Relaxed structures from a DFT study of the reaction SiCl4 → SiCl3* + Cl* (dissociative adsorption) on bare Co(0001)

They can include metastable forms and reference structures, such as a clean host or a free molecule. Learned potentials proposed many of the starting structures, and made any amorphous part.

A slab (Cl4Co64Si, net moment 114.5 μB), relaxed in r2SCAN+rVV10 with the first 32 atoms held:
69
Lattice="9.8533 0 0 -4.9267 8.5332 0 0 0 25" pbc="T T F"
Co 0 1.422 6
Co 2.463 1.422 6
Co 4.927 1.422 6
Co 7.39 1.422 6
Co -1.232 3.555 6
Co 1.232 3.555 6
Co 3.695 3.555 6
Co 6.158 3.555 6
Co -2.463 5.689 6
Co 0 5.689 6
Co 2.463 5.689 6
Co 4.927 5.689 6
Co -3.695 7.822 6
Co -1.232 7.822 6
Co 1.232 7.822 6
Co 3.695 7.822 6
Co 1.232 0.711 8.001
Co 3.695 0.711 8.001
Co 6.158 0.711 8.001
Co 8.622 0.711 8.001
Co 0 2.844 8.001
Co 2.463 2.844 8.001
Co 4.927 2.844 8.001
Co 7.39 2.844 8.001
Co -1.232 4.978 8.001
Co 1.232 4.978 8.001
Co 3.695 4.978 8.001
Co 6.158 4.978 8.001
Co -2.463 7.111 8.001
Co 0 7.111 8.001
Co 2.463 7.111 8.001
Co 4.927 7.111 8.001
Co -0.006 1.424 10.056
Co 2.459 1.426 10.058
Co 4.923 1.424 10.058
Co 7.385 1.424 10.061
Co -1.237 3.561 10.065
Co 1.228 3.557 10.059
Co 3.69 3.557 10.06
Co 6.154 3.559 10.063
Co -2.467 5.693 10.083
Co -0.007 5.689 10.066
Co 2.459 5.692 10.059
Co 4.923 5.69 10.063
Co -3.696 7.822 10.066
Co -1.24 7.822 10.067
Co 1.227 7.824 10.06
Co 3.69 7.824 10.06
Co 1.223 0.72 11.977
Co 3.694 0.719 11.978
Co 6.154 0.712 11.988
Co 8.617 0.712 11.987
Co 0 2.84 11.978
Co 2.46 2.845 11.988
Co 4.92 2.841 11.982
Co 7.385 2.837 11.981
Co -1.228 4.972 12.007
Co 1.235 4.978 11.98
Co 3.686 4.978 11.981
Co 6.144 4.973 11.997
Co -2.469 7.122 12.015
Co 0.004 7.117 11.979
Co 2.458 7.113 11.988
Co 4.913 7.116 11.978
Cl -2.511 7.63 15.048
Cl -0.887 4.754 15.143
Cl 5.66 4.794 15.247
Si -2.51 5.755 15.828
Cl -2.438 5.86 17.844

A slab (Cl4Co64Si, net moment 114.5 μB), relaxed in r2SCAN+rVV10 with the first 32 atoms held:
69
Lattice="9.8533 0 0 -4.9267 8.5332 0 0 0 25" pbc="T T F"
Co 0 1.422 6
Co 2.463 1.422 6
Co 4.927 1.422 6
Co 7.39 1.422 6
Co -1.232 3.555 6
Co 1.232 3.555 6
Co 3.695 3.555 6
Co 6.158 3.555 6
Co -2.463 5.689 6
Co 0 5.689 6
Co 2.463 5.689 6
Co 4.927 5.689 6
Co -3.695 7.822 6
Co -1.232 7.822 6
Co 1.232 7.822 6
Co 3.695 7.822 6
Co 1.232 0.711 8.001
Co 3.695 0.711 8.001
Co 6.158 0.711 8.001
Co 8.622 0.711 8.001
Co 0 2.844 8.001
Co 2.463 2.844 8.001
Co 4.927 2.844 8.001
Co 7.39 2.844 8.001
Co -1.232 4.978 8.001
Co 1.232 4.978 8.001
Co 3.695 4.978 8.001
Co 6.158 4.978 8.001
Co -2.463 7.111 8.001
Co 0 7.111 8.001
Co 2.463 7.111 8.001
Co 4.927 7.111 8.001
Co -0.005 1.425 10.057
Co 2.46 1.427 10.058
Co 4.922 1.426 10.059
Co 7.386 1.425 10.06
Co -1.237 3.562 10.065
Co 1.228 3.558 10.058
Co 3.691 3.559 10.062
Co 6.154 3.559 10.059
Co -2.465 5.696 10.078
Co -0.007 5.692 10.071
Co 2.459 5.691 10.059
Co 4.922 5.691 10.059
Co -3.695 7.824 10.066
Co -1.237 7.822 10.073
Co 1.226 7.824 10.061
Co 3.691 7.826 10.058
Co 1.223 0.721 11.977
Co 3.693 0.724 11.981
Co 6.158 0.717 11.981
Co 8.619 0.713 11.988
Co -0.001 2.842 11.979
Co 2.46 2.847 11.986
Co 4.922 2.847 11.986
Co 7.385 2.84 11.982
Co -1.235 4.97 12.006
Co 1.237 4.974 11.98
Co 3.692 4.98 11.986
Co 6.147 4.974 11.982
Co -2.475 7.12 12.015
Co 0.006 7.118 11.998
Co 2.466 7.115 11.979
Co 4.916 7.114 11.978
Cl -2.878 7.429 15.094
Cl -1.254 4.554 15.173
Cl 0.425 7.402 15.245
Si -1.262 6.463 15.852
Cl -1.359 6.464 17.869

A slab (Cl4Co64Si, net moment 114.5 μB), relaxed in r2SCAN+rVV10 with the first 32 atoms held:
69
Lattice="9.8533 0 0 -4.9267 8.5332 0 0 0 25" pbc="T T F"
Co 0 1.422 6
Co 2.463 1.422 6
Co 4.927 1.422 6
Co 7.39 1.422 6
Co -1.232 3.556 6
Co 1.232 3.556 6
Co 3.695 3.556 6
Co 6.158 3.556 6
Co -2.463 5.689 6
Co 0 5.689 6
Co 2.463 5.689 6
Co 4.927 5.689 6
Co -3.695 7.822 6
Co -1.232 7.822 6
Co 1.232 7.822 6
Co 3.695 7.822 6
Co 1.232 0.711 8.001
Co 3.695 0.711 8.001
Co 6.158 0.711 8.001
Co 8.622 0.711 8.001
Co 0 2.844 8.001
Co 2.463 2.844 8.001
Co 4.927 2.844 8.001
Co 7.39 2.844 8.001
Co -1.232 4.978 8.001
Co 1.232 4.978 8.001
Co 3.695 4.978 8.001
Co 6.158 4.978 8.001
Co -2.463 7.111 8.001
Co 0 7.111 8.001
Co 2.463 7.111 8.001
Co 4.927 7.111 8.001
Co -0.005 1.424 10.057
Co 2.459 1.426 10.059
Co 4.923 1.424 10.058
Co 7.386 1.425 10.06
Co -1.236 3.562 10.065
Co 1.228 3.557 10.059
Co 3.69 3.557 10.058
Co 6.154 3.562 10.065
Co -2.468 5.691 10.084
Co -0.007 5.689 10.065
Co 2.459 5.692 10.058
Co 4.925 5.69 10.065
Co -3.696 7.822 10.066
Co -1.239 7.823 10.065
Co 1.227 7.825 10.06
Co 3.691 7.825 10.059
Co 1.225 0.72 11.979
Co 3.695 0.72 11.979
Co 6.156 0.713 11.987
Co 8.617 0.712 11.987
Co 0 2.84 11.979
Co 2.46 2.846 11.986
Co 4.919 2.84 11.98
Co 7.386 2.837 11.978
Co -1.225 4.974 12.008
Co 1.235 4.979 11.979
Co 3.684 4.979 11.979
Co 6.145 4.974 12.009
Co -2.467 7.125 12.009
Co 0.005 7.118 11.978
Co 2.46 7.114 11.987
Co 4.915 7.117 11.978
Cl -0.813 4.734 15.161
Cl 5.735 4.732 15.161
Cl -2.468 7.596 15.153
Si -2.466 5.689 15.84
Cl -2.466 5.695 17.859

A slab (Cl4Co64Si, net moment 114.7 μB), relaxed in r2SCAN+rVV10 with the first 32 atoms held:
69
Lattice="9.8533 0 0 -4.9267 8.5332 0 0 0 25" pbc="T T F"
Co 0 1.422 6
Co 2.463 1.422 6
Co 4.927 1.422 6
Co 7.39 1.422 6
Co -1.232 3.555 6
Co 1.232 3.555 6
Co 3.695 3.555 6
Co 6.158 3.555 6
Co -2.463 5.689 6
Co 0 5.689 6
Co 2.463 5.689 6
Co 4.927 5.689 6
Co -3.695 7.822 6
Co -1.232 7.822 6
Co 1.232 7.822 6
Co 3.695 7.822 6
Co 1.232 0.711 8.001
Co 3.695 0.711 8.001
Co 6.158 0.711 8.001
Co 8.622 0.711 8.001
Co 0 2.844 8.001
Co 2.463 2.844 8.001
Co 4.927 2.844 8.001
Co 7.39 2.844 8.001
Co -1.232 4.978 8.001
Co 1.232 4.978 8.001
Co 3.695 4.978 8.001
Co 6.158 4.978 8.001
Co -2.463 7.111 8.001
Co 0 7.111 8.001
Co 2.463 7.111 8.001
Co 4.927 7.111 8.001
Co 1.223 3.555 10.041
Co 3.693 7.831 10.045
Co -0.002 1.425 10.05
Co 2.464 1.419 10.054
Co 4.912 1.435 10.085
Co 7.384 1.427 10.053
Co -1.241 3.563 10.055
Co 3.707 3.569 10.093
Co 6.144 3.55 10.064
Co -2.465 5.702 10.056
Co -0.009 5.702 10.063
Co 2.468 5.683 10.073
Co 4.909 5.684 10.067
Co -3.689 7.817 10.067
Co -1.234 7.825 10.098
Co 1.218 7.823 10.057
Co 1.202 0.725 11.964
Co 3.668 0.739 12.028
Co 6.181 0.717 11.959
Co 8.621 0.712 11.97
Co -0.003 2.85 11.972
Co 2.443 2.842 11.956
Co 7.4 2.853 11.981
Co -1.247 4.961 11.972
Co 1.21 4.971 11.956
Co 6.168 4.987 11.978
Co 0.028 7.091 12.048
Co 2.461 7.127 11.955
Co 4.93 7.127 11.971
Co 4.93 2.825 12.072
Co 3.665 5.004 12.072
Co -2.507 7.087 12.06
Cl -1.211 7.838 13.872
Si 5.492 4.605 14.022
Cl 5.131 2.549 14.572
Cl 3.54 5.377 14.56
Cl 6.635 5.246 15.618

A slab (Cl4Co64Si, net moment 114.7 μB), relaxed in r2SCAN+rVV10 with the first 32 atoms held:
69
Lattice="9.8533 0 0 -4.9267 8.5332 0 0 0 25" pbc="T T F"
Co 0 1.422 6
Co 2.463 1.422 6
Co 4.927 1.422 6
Co 7.39 1.422 6
Co -1.232 3.555 6
Co 1.232 3.555 6
Co 3.695 3.555 6
Co 6.158 3.555 6
Co -2.463 5.689 6
Co 0 5.689 6
Co 2.463 5.689 6
Co 4.927 5.689 6
Co -3.695 7.822 6
Co -1.232 7.822 6
Co 1.232 7.822 6
Co 3.695 7.822 6
Co 1.232 0.711 8.001
Co 3.695 0.711 8.001
Co 6.158 0.711 8.001
Co 8.622 0.711 8.001
Co 0 2.844 8.001
Co 2.463 2.844 8.001
Co 4.927 2.844 8.001
Co 7.39 2.844 8.001
Co -1.232 4.978 8.001
Co 1.232 4.978 8.001
Co 3.695 4.978 8.001
Co 6.158 4.978 8.001
Co -2.463 7.111 8.001
Co 0 7.111 8.001
Co 2.463 7.111 8.001
Co 4.927 7.111 8.001
Co -0.002 1.422 10.05
Co 1.224 3.556 10.039
Co 4.916 5.696 10.039
Co 3.689 7.828 10.045
Co 2.464 1.417 10.057
Co 4.914 1.433 10.087
Co 7.383 1.436 10.074
Co 6.155 3.541 10.083
Co -1.25 3.557 10.073
Co 3.705 3.559 10.072
Co -2.463 5.705 10.054
Co -0.012 5.7 10.068
Co 2.459 5.689 10.053
Co -3.689 7.817 10.073
Co -1.233 7.824 10.1
Co 1.217 7.823 10.056
Co 1.205 0.717 11.964
Co 3.674 0.735 12.029
Co 6.175 0.71 11.958
Co 8.626 0.691 11.968
Co 0.014 2.848 11.962
Co 2.448 2.848 11.953
Co -1.244 4.97 11.964
Co 1.23 4.98 11.965
Co 3.693 4.998 11.97
Co 6.143 5.002 11.967
Co 2.462 7.111 11.964
Co 4.92 7.11 11.979
Co 4.897 2.838 12.074
Co 7.41 2.838 12.076
Co -2.511 7.091 12.076
Co 0.036 7.093 12.053
Cl -1.202 7.852 13.879
Si 6.12 4.354 14.041
Cl 4.565 2.956 14.575
Cl 7.814 3.123 14.577
Cl 6.03 5.685 15.616

A slab (Cl4Co64Si, net moment 114.8 μB), relaxed in r2SCAN+rVV10 with the first 32 atoms held:
69
Lattice="9.8533 0 0 -4.9267 8.5332 0 0 0 25" pbc="T T F"
Co 0 1.422 6
Co 2.463 1.422 6
Co 4.927 1.422 6
Co 7.39 1.422 6
Co -1.232 3.555 6
Co 1.232 3.555 6
Co 3.695 3.555 6
Co 6.158 3.555 6
Co -2.463 5.689 6
Co 0 5.689 6
Co 2.463 5.689 6
Co 4.927 5.689 6
Co -3.695 7.822 6
Co -1.232 7.822 6
Co 1.232 7.822 6
Co 3.695 7.822 6
Co 1.232 0.711 8.001
Co 3.695 0.711 8.001
Co 6.158 0.711 8.001
Co 8.622 0.711 8.001
Co 0 2.844 8.001
Co 2.463 2.844 8.001
Co 4.927 2.844 8.001
Co 7.39 2.844 8.001
Co -1.232 4.978 8.001
Co 1.232 4.978 8.001
Co 3.695 4.978 8.001
Co 6.158 4.978 8.001
Co -2.463 7.111 8.001
Co 0 7.111 8.001
Co 2.463 7.111 8.001
Co 4.927 7.111 8.001
Co 4.927 1.418 10.042
Co 1.226 3.556 10.043
Co 4.932 5.685 10.04
Co -3.68 7.828 10.035
Co -0.004 1.415 10.055
Co 2.455 1.42 10.059
Co 7.388 1.425 10.051
Co -1.235 3.568 10.061
Co 3.689 3.555 10.056
Co 6.158 3.563 10.067
Co -2.473 5.689 10.117
Co -0.014 5.687 10.087
Co 2.464 5.708 10.075
Co -1.235 7.82 10.087
Co 1.231 7.804 10.093
Co 3.668 7.82 10.057
Co 4.941 7.122 11.925
Co 1.224 0.7 11.994
Co 3.692 0.747 11.97
Co 6.153 0.715 11.967
Co 8.627 0.721 11.979
Co -0.008 2.842 11.966
Co 2.452 2.839 11.975
Co 4.922 2.832 11.97
Co 7.396 2.846 11.971
Co 1.254 4.952 11.956
Co 3.696 4.965 11.964
Co 6.111 4.959 12.03
Co -0.012 7.121 12.035
Co -1.234 4.963 12.068
Co -2.479 7.118 12.065
Co 2.464 7.112 12.098
Cl -1.193 6.397 13.902
Si 4.653 6.976 14.064
Cl 2.56 6.97 14.615
Cl 5.305 5.158 14.913
Cl -4.442 8.428 15.336

A slab (Cl4Co64Si, net moment 114.8 μB), relaxed in r2SCAN+rVV10 with the first 32 atoms held:
69
Lattice="9.8533 0 0 -4.9267 8.5332 0 0 0 25" pbc="T T F"
Co 0 1.422 6
Co 2.463 1.422 6
Co 4.927 1.422 6
Co 7.39 1.422 6
Co -1.232 3.556 6
Co 1.232 3.556 6
Co 3.695 3.556 6
Co 6.158 3.556 6
Co -2.463 5.689 6
Co 0 5.689 6
Co 2.463 5.689 6
Co 4.927 5.689 6
Co -3.695 7.822 6
Co -1.232 7.822 6
Co 1.232 7.822 6
Co 3.695 7.822 6
Co 1.232 0.711 8.001
Co 3.695 0.711 8.001
Co 6.158 0.711 8.001
Co 8.622 0.711 8.001
Co 0 2.844 8.001
Co 2.463 2.844 8.001
Co 4.927 2.844 8.001
Co 7.39 2.844 8.001
Co -1.232 4.978 8.001
Co 1.232 4.978 8.001
Co 3.695 4.978 8.001
Co 6.158 4.978 8.001
Co -2.463 7.111 8.001
Co 0 7.111 8.001
Co 2.463 7.111 8.001
Co 4.927 7.111 8.001
Co 4.926 1.42 10.046
Co 2.458 5.696 10.042
Co -0.008 1.437 10.064
Co 2.459 1.44 10.067
Co 7.386 1.425 10.053
Co 1.229 3.538 10.094
Co -1.223 3.562 10.084
Co 3.678 3.553 10.075
Co 6.156 3.568 10.058
Co -2.469 5.69 10.098
Co -0.012 5.69 10.055
Co 4.933 5.689 10.064
Co -3.693 7.817 10.055
Co -1.248 7.819 10.068
Co 1.226 7.822 10.052
Co 3.696 7.826 10.055
Co 1.228 0.699 11.976
Co 3.701 0.7 11.971
Co 6.152 0.711 11.973
Co 8.616 0.696 11.982
Co 4.935 2.84 11.957
Co 7.375 2.822 11.958
Co -1.202 4.986 12.026
Co 1.233 4.995 11.957
Co 3.693 4.999 11.958
Co 0.019 7.13 11.965
Co 2.462 7.111 11.973
Co 4.911 7.132 11.974
Co -0.026 2.85 12.07
Co 2.494 2.856 12.076
Co 6.119 4.964 12.051
Co -2.472 7.162 12.058
Cl -2.463 5.667 13.87
Si 1.223 1.464 14.023
Cl -0.38 2.809 14.561
Cl 2.862 2.768 14.57
Cl 1.191 0.148 15.613
